DFT results

crystal & space group & system & method & remark & result \\
\hline
LaYO3 & R-3 & +1.5% biaxial strain in the (11-20) plane, other dimensions held & DFT-HSE06 & doubtful & directional harmonic mean hole mass ⟨1/m$_h$*⟩⁻¹ 1.499 m0 \\
La$_4$Ni$_3$PdO$_{10}$ & P$\bar{1}$, no. 2 & - & PET-OMat-S (machine-learned potential) & without LO-TO splitting & highest phonon wavenumber at q = 0 (without LO–TO splitting) 615 cm^-1 \\
Mo3Cr2 & P4/mmm & +1.2% uniaxial strain along [001] & PET-OMat-S (machine-learned potential) & - & cell volume per atom 14.2 A^3/atom \\
CoCl$_2$ & P$\bar{3}$m1, no. 164 & - & MS2 & doubtful: it includes the strain energy of another functional's geometry & E − E(R$\bar{3}$m) 0.56 meV/atom \\